Calculated properties

According to transition-state theory on rev-vdW-DF2//r2SCAN+rVV10, the reaction O-H* + Hf(NMe2)4 → O-Hf(NMe2)3* + HNMe2 (Hf(NMe2)4 = tetrakis(dimethylamido)hafnium) at a full inhibitor layer of ethanol (bound by EtOH + OH* → C2H5O* + H2O; 3.4 per nm²), less one molecule per cell, on a-MoO3 with 4.1 OH/nm² (Mo native oxide model) (1.46 nm² supercell, gas pressure 10 Pa) (remark: not checked against measurements; a structure isn't fully relaxed; from a constrained structure, not a true saddle; its electronic state is in doubt; may be too low, as electrons probably enter the slab's coarsely sampled conduction band; one patch of a glass that a learned potential made; the true top may be higher; with estimated vibrations) has a log10 of the net rate per site in s⁻¹, ignoring competing reactions (150 °C) of 4.1, a log10 of the net rate per site in s⁻¹, ignoring competing reactions (250 °C) of 4.1 and a log10 of the net rate per site in s⁻¹, ignoring competing reactions (350 °C) of 4.0.

According to transition-state theory on rev-vdW-DF2//r2SCAN+rVV10, the reaction O-H* + HfCp(OMe)3 → O-Hf(OMe)3* + CpH (HfCp(OMe)3 = (cyclopentadienyl)trimethoxohafnium) on amorphous SiO2 with 4.1 OH per nm² (1.45 nm² cell, gas at 10 Pa) (remark: this method missed its lab check on sticking probabilities; one patch of a glass that a learned potential made; the adsorbed and transition states count from slightly different forms of the surface; the reference surface relaxed to a lower form; the slab has a lower form; with estimated vibrations) has a log10 of the net rate per site in s⁻¹, ignoring competing reactions (150 °C) of -4.3, a log10 of the net rate per site in s⁻¹, ignoring competing reactions (250 °C) of -4.6, a log10 of the net rate per site in s⁻¹, ignoring competing reactions (350 °C) of -4.7 and a log10 of the net rate per site in s⁻¹, ignoring competing reactions (450 °C) of -4.8.

According to transition-state theory on optB88-vdW//r2SCAN+rVV10, the reaction C4H7O* + H2 → butanal + H* at a full inhibitor layer of butanal (bound by butanal → C4H7O* + ½ H2; 3.8 per nm²) on clean ruthenium (0001) surface (1.57 nm² supercell, gas pressure 10 Pa) (remark: r2SCAN+rVV10 missed its lab check on layers' densities and losses; includes a rearrangement of the surface; the adsorbed molecule has a nearly broken bond; the loss may only thin the layer; with estimated vibrations) has a log10 of the net rate per site in s⁻¹, ignoring competing reactions (150 °C) of -2.0, a log10 of the net rate per site in s⁻¹, ignoring competing reactions (250 °C) of 0.0, a log10 of the net rate per site in s⁻¹, ignoring competing reactions (350 °C) of 1.3 and a log10 of the net rate per site in s⁻¹, ignoring competing reactions (450 °C) of 2.1.

According to transition-state theory on ωB97M-V//r2SCAN+rVV10, the reaction [CHO2]* + Hf(NMe2)4 → NMe2* + [CHO2]Hf(NMe2)3 (Hf(NMe2)4 = tetrakis(dimethylamido)hafnium) at a full inhibitor layer of HCOOH (bound by HCOOH + NH2* → CHO2* + NH3; 4.3 per nm²), less one molecule per cell, on amorphous Si3N4 with surface densities of 4.3 NH2 and 4.3 NH per nm² (1.16 nm² supercell, gas pressure 10 Pa) (remark: not checked against measurements; an unconfirmed saddle; its edge-sharing tetrahedra may be unusually reactive; one patch of a glass that a learned potential made; the slab has a lower form; with estimated vibrations) has a log10 of the net rate per site in s⁻¹, ignoring competing reactions (150 °C) of -2.5, a log10 of the net rate per site in s⁻¹, ignoring competing reactions (250 °C) of -3.2 and a log10 of the net rate per site in s⁻¹, ignoring competing reactions (350 °C) of -3.6.

According to transition-state theory on HSE06-D3(BJ)//r2SCAN+rVV10, the reaction O-[C4H12NSi]* + Ru(EtCp)2 → O-Ru(EtCp)* + [C4H12NSi]EtCp (Ru(EtCp)2 = bis(ethylcyclopentadienyl)ruthenium) at a full inhibitor layer of bis(dimethylamino)dimethylsilane (bound by SiMe2(NMe2)2 + H* → SiC4H12N* + C2H7N; 3.1 per nm²), less one molecule per cell, on amorphous Ta2O5 with 4.7 OH per nm² (1.27 nm² cell, gas at 10 Pa) (remark: not checked against measurements; from a constrained structure, not a true saddle; one patch of a glass that a learned potential made; the final products' energy is unknown; the slab has a lower form; with estimated vibrations) has a log10 of the net rate per site in s⁻¹, ignoring competing reactions (150 °C) of -55.6, a log10 of the net rate per site in s⁻¹, ignoring competing reactions (250 °C) of -45.4 and a log10 of the net rate per site in s⁻¹, ignoring competing reactions (350 °C) of -38.5.

At the transition-state theory on rev-vdW-DF2//r2SCAN+rVV10 level, the reaction [C6H6N]* + HfCp2Cl2 → Cl* + [C6H6N]Hf(C5H5)2Cl (HfCp2Cl2 = dichlorobis(cyclopentadienyl)hafnium) at a full inhibitor layer of aniline (bound by aniline → C6H6N* + ½ H2; 5.4 per nm²) on clean copper (111) surface (1.48 nm² supercell, gas pressure 10 Pa) (remark: not checked against measurements; a higher saddle may lie on the way; a surface atom is drawn up, over an unknown barrier; an inhibitor lifts off the surface, over an unknown barrier; an unconfirmed saddle; with estimated vibrations) shows a log10 of the net rate per site in s⁻¹, ignoring competing reactions (150 °C) of -18.2, a log10 of the net rate per site in s⁻¹, ignoring competing reactions (250 °C) of -15.0 and a log10 of the net rate per site in s⁻¹, ignoring competing reactions (350 °C) of -12.8.

At the transition-state theory on HSE06-D3(BJ)//r2SCAN+rVV10 level, the reaction O-H* + MoCl5 → O-MoCl4* + HCl at a full inhibitor layer of butanethiol (bound by BuSH + OH* → C4H9S* + H2O; 2.7 per nm²) on amorphous TiO2 surface with an OH density of 4.1 nm⁻² (1.46 nm² supercell, gas pressure 10 Pa) (remark: not checked against measurements; a lower path may exist; an unconfirmed saddle; one patch of a glass that a learned potential made; other bonds change too; with estimated vibrations) shows a log10 of the net rate per site in s⁻¹, ignoring competing reactions (250 °C) of -5.0, a log10 of the net rate per site in s⁻¹, ignoring competing reactions (400 °C) of -2.4 and a log10 of the net rate per site in s⁻¹, ignoring competing reactions (550 °C) of -2.2.

At the transition-state theory on optB88-vdW//r2SCAN+rVV10 level, the reaction C3H9Si* + H2 → C3H10Si + H* at a full inhibitor layer of chlorotrimethylsilane (bound by SiMe3Cl + H* → SiC3H9* + HCl; 2.7 per nm²) on amorphous Al2O3 surface with an OH density of 7.2 nm⁻² (1.11 nm² supercell, gas pressure 10 Pa) (remark: r2SCAN+rVV10 missed its lab check on layers' densities and losses; one patch of a glass that a learned potential made; the slab has a lower form; with estimated vibrations) shows a log10 of the net rate per site in s⁻¹, ignoring competing reactions (150 °C) of -25.9, a log10 of the net rate per site in s⁻¹, ignoring competing reactions (250 °C) of -20.5, a log10 of the net rate per site in s⁻¹, ignoring competing reactions (350 °C) of -16.8 and a log10 of the net rate per site in s⁻¹, ignoring competing reactions (450 °C) of -14.2.